Computed values

* FePd3Ni4 [No. 139]: r2SCAN longitudinal wave speed c_L in a polycrystal 5.520 km s⁻¹, v_t (polycrystal) 2.886 km s⁻¹, θ_D from elastic constants 414.3 K
* SbS3 [No. 63]: vdW-DF-C09 electronic DOS in a window of about ±0.2 eV centered on the Fermi energy 0.536 states/eV per atom
* FeIr3Ga2 [P4/mmm]: r2SCAN total magnetic moment per atom 0.73 μB/atom
* Pb4H8N2S2 [No. 15]: rVV10 K_0 14 GPa
* Zr2WAu [No. 123]: MACE-MPA-0 (machine-learned potential) C44 51.04 GPa, Poisson's ratio (Voigt–Reuss–Hill average) 0.318, longitudinal wave speed c_L in a polycrystal 4.013 km s⁻¹, v_t (polycrystal) 2.072 km s⁻¹, θ_D from elastic constants 257.4 K
* Ru2NiSn [No. 123]: PBEsol cell volume per atom 14.1 Å^3/atom
* WTeO6 [No. 65], (100) in-plane biaxial strain of -0.8%: PET-MAD-S 1.6 (machine-learned potential) E(ε) − E(0) 3.041 meV per atom, avg. in-plane stress (+ = tension) -4.097 GPa
* Fe5Ni3 [No. 65]: PBEsol total magnetic moment per atom 1.74 μB/atom [experiment: Fe0.625Ni0.375 (alloy): saturation moment per atom 1.914 μB (2 K, mean moment, mainly fcc)]